First-principles data

Calculations on the reaction Ru(OH)F4* → RuF4* + OH* on Ru(0001) with optB88-vdW//rev-vdW-DF2 (remark: this method puts whole depositions too far uphill) yield a reaction energy at infinite separation of the adsorbed species of -0.24 eV.
With optB88-vdW//r2SCAN+rVV10, we obtain for the reaction O-H* + MoCl5 → O-MoCl4* + HCl at a full inhibitor layer of (dimethylamino)trimethylsilane (bound by SiMe3(NMe2) + H* → SiC3H9* + C2H7N; 2.0 per nm²) on β-Si3N4(0001) surface terminated with 6.0 OH nm⁻² and 6.0 NH nm⁻² (slab cell with a surface area of 1.50 nm²) (remark: not checked against measurements; the slab has a lower form) a ΔE_rxn (separated reactants → separated products) of 0.65 eV.
Calculations on the reaction Mo(N(CH3)2)4* → Mo(N(CH3)2)3* + N(CH3)2* on Mo(111) with RPBE//rev-vdW-DF2 (remark: this method puts whole depositions too far uphill) yield a reaction energy at infinite separation of the adsorbed species of -3.34 eV.
With RPBE//rev-vdW-DF2, we obtain for the fragmentation of adsorbed CH2NH2 into CH2 and NH2 adspecies on Si-terminated CoSi2(111) (remark: not checked against measurements) a reaction energy at infinite separation of the adsorbed species of -0.81 eV.